{"formula": "α-Al2O3", "sg": "R-3c", "case": "Na on Al's site, charge -1, spin 1/2, about C1 symmetry, nucleus: Al with 6 O at 1.78 to 2.03 Å, 1.96 Å from the atom with the most spin", "xc": "r²SCAN on HSE06 geometries", "remark": "the isotropic part lacks core polarization", "isotropic component of the aluminum-27 hyperfine interaction [MHz]": -12.9, "²⁷Al anisotropic hyperfine constant b (A∥ = a + 2b) [MHz]": 0.73}
{"formula": "2H-aluminum nitride", "case": "Ti_Al–Y_Al center, charge 0, spin 1/2, about Cs symmetry, nucleus: Al with 4 N at 1.88 to 1.92 Å, 2.99 Å from the atom with the most spin", "xc": "DD-PBE0 on HSE06 geometries", "remark": "the isotropic part lacks core polarization", "isotropic component of the aluminum-27 hyperfine interaction [MHz]": 21.3, "²⁷Al anisotropic hyperfine constant b (A∥ = a + 2b) [MHz]": 0.83}